Calculated properties

We ran PBEsol on a neutral Si vacancy in Ta3NbSi4C8 [I-4m2] (32-atom cell, from the pure elements) and found that its E_f is 2.32 eV.
We ran r²SCAN on a neutral Mg vacancy (V_{Mg}) in ordered Mg0.5Hg0.25Zn0.25O [#38] (32-atom cell, from the pure elements) and found that its E_f is 8.14 eV.
When a neutral O vacancy (next to 1 Ga) in InGaZnO4 [R3m] (under +0.8% of biaxial strain in the (0001) plane (on the ordered crystal's own axes), 28-atom cell, from the pure elements) is calculated with PBE+D3 (remark: doubtful: it includes the strain energy of another functional's geometry), the E_f is 4.21 eV.
We ran LDA on a neutral interstitial C atom (C_{i}) in rutile-type ruthenium dioxide (24-atom cell, Ru-rich) (remark: doubtful: it includes the strain energy of another functional's geometry) and found that its E_f is 3.08 eV.
When a neutral Al vacancy (V_{Al}) in Al12Mo [#204] (26-atom cell, Mo-rich) is calculated with PBE (remark: doubtful), the E_f is 1.53 eV.
We ran rev-vdW-DF2 on a neutral interstitial H atom (H_{i}) in bismuth oxyselenide [#139] (25-atom cell, from the pure elements) and found that its E_f is 0.80 eV.
We ran MACE-MPA-0 (machine-learned potential) on a neutral O interstitial in Zn3InAlO6 [R3m] (33-atom cell, from the pure elements) and found that its E_f is 1.53 eV.
When a neutral Hf vacancy (V_{Hf}) in HfSi6Ta2 [#21] (36-atom cell, from the pure elements) is calculated with r²SCAN, the E_f is 4.09 eV.
We ran optB88-vdW on neutral antisite Ru on the Ir sublattice (Ru_{Ir}) (site 3 of 3) in Ir5Ru3 [#38] (32-atom cell, Ir-rich) (remark: doubtful: it includes the strain energy of another functional's geometry) and found that its E_f is -0.16 eV.
We ran PBEsol on a neutral Li vacancy (site 2 of 6) in Li11Mg [P-6m2] (48-atom cell, Li-rich) and found that its E_f is 0.51 eV.
We ran AM05 on a neutral N vacancy in ZnSiN2 [R-3m] (28-atom cell, from the pure elements) (remark: doubtful: it includes the strain energy of another functional's geometry) and found that its E_f is 4.46 eV.
We ran MS2 on a neutral interstitial Li atom (Li_{i}) in As6Ga5In [#156] (36-atom cell, from the pure elements) (remark: doubtful: it includes the strain energy of another functional's geometry) and found that its E_f is 0.27 eV.
We ran LDA on a neutral Al vacancy (V_{Al}) in khatyrkite (Al2Cu) (24-atom cell, Cu-rich) and found that its E_f is 1.31 eV.
We ran PBEsol on neutral antisite S on the W sublattice (S_{W}) in a sheet of tungsten disulfide (36-atom cell, S-rich) and found that its E_f is 3.24 eV.
When a neutral Al vacancy (site 3 of 3) in Ga3Al3NAs5 [Pmm2] (24-atom cell, from the pure elements) is calculated with LDA (remark: doubtful: it includes the strain energy of another functional's geometry), the E_f is 3.90 eV.
When a neutral Si vacancy (next to 2 Si and 2 Sn) in Si2GeSn [Pmm2] (under +2% of biaxial strain in the (001) plane ({001} on the underlying tetragonal axes), 32-atom cell, from the pure elements) is calculated with PET-OMAD-S (machine-learned potential), the E_f is 1.84 eV.